Computed values

Crystal & Symmetry & Method & Remark & Enthalpy of mixing ΔH$_{mix}$ from the P$\bar{4}$3m end members ZrRuFeSn and ZrOsFeSn [meV per atom] \\
\hline
Zr$_{2}$RuOsFe$_{2}$Sn$_{2}$ & P$\bar{4}$2m & AM05 & doubtful: it includes the strain energy of another functional's geometry & -0.463 \\
Zr4RuOs3Fe4Sn4 & P-43m & r2SCAN & - & -2.861 \\
Zr$_{4}$OsRu$_{3}$Fe$_{4}$Sn$_{4}$ & P$\bar{4}$3m & r2SCAN & - & 1.922 \\